DD-RSH-CAM gives substitutional antimony (SbTe) in trigonal Te a distance from the Sb atom to its nearest neighbour, Te (charge -1) of 2.86 Å and a displacement of the Sb atom from the lattice site (charge -1) of 0.15 Å.